AlSiTe in No. 166
functional: G0W0 with the Wannier-Mott model (from r²SCAN)
remark: with the binding by the Wannier-Mott model
lowest direct exciton energy (G0W0+BSE): 2.30 eV